HSE06 ΔSCF on r2SCAN+rVV10 geometries gives a surface Ge atom (bonded to 3 Ge, and to Cl of the adsorbate; 0.6 Å below the adsorbate-free surface's top heavy atom) beside intact adsorbed AlMe2Cl on adsorbate-free Ge(100) with buckled Ge-Ge dimers in a p(2×2) arrangement (coverage 0.78 per nm²) (remark: its lab check passed, but had no case like this; a 3p hole stands in for the 3d one; at best metastable, as a reacted form is lower) a Ge 3d5/2 BE (vs. E$_{vac}$ of the adsorbate-free surface, one-point calibration to experiment) of 34.24 eV and a Ge 3d5/2 core-level shift with respect to the substrate line of 0.42 eV.